We ran DD-RSH-CAM on a tin-on-zinc substitution in ordered ZnSe0.25S0.75 [#215] (chemically ordered alloy) and found that its Sn–S nearest-neighbour bond length for charge +2 is 2.40 Å, its tin displacement from the lattice site in the +2 charge state is 0.05 Å, its Sn–S nearest-neighbour bond length for charge +1 is 2.56 Å, its tin displacement from the lattice site in the +1 charge state is 0.14 Å, its Sn–S nearest-neighbour bond length for charge 0 is 2.64 Å and its tin displacement from the lattice site in the 0 charge state is 0.59 Å.